First-principles data

cubic FeNiSr2O6 (space group Fm-3m)
functional: DFT-r2SCAN
volume per atom: 11.0 Å^3/atom

Gd4Ag15In5 (space group P3m1)
functional: DFT-r2SCAN
remark: the magnetic order is undecided
maximum on-site magnetic moment: 7.22 Bohr magnetons
μ_0M_s: 0.00 T
magnitude of the spin polarisation P at the Fermi energy: 0.0 %
min(E_non-FM) − EFM: -1 meV per magnetic atom

KNaCdTe2 (space group P-4m2)
functional: HSEsol
total magnetic moment per atom: 0.00 μB per atom

tetragonal CoCr5B4 (space group P4/m), spin-unpolarized
functional: DFT-PBE
bulk elastic modulus: 300 GPa